Calculated properties

According to HSE06, rhombohedral BaH₂Ni₃V₂O₁₀ (R3̄m) (remark: not the ground state) has a calculated largest energy gap near the Fermi level of 3.593 eV, a calculated ε(lowest unoccupied) − ε(highest occupied) of 3.593 eV and a maximum local spin moment of 1.726 Bohr magnetons.
At the HSE06 level, a neutral H interstitial in SrCaCu2F8 (I-4) (24-atom cell) (remark: doubtful) shows a calculated largest energy gap near the Fermi level of 2.241 eV.